Compound & Symmetry & Method & Remark & Au-site bond length averaged over the 12 nearest neighbours [Å] \\
\hline
Fe3Au5CoNi & Pm & PBEsol & - & 2.717 \\
Au$_5$Cu$_3$ & I4mm, #107 & r²SCAN & doubtful: two programs disagree under PBEsol & 2.835 \\
Ni$_2$AuAl$_5$ & P2, #3 & r²SCAN & - & 2.707 \\
PtAg$_2$Au$_2$ & Cm, #8 & r²SCAN & - & 2.881 \\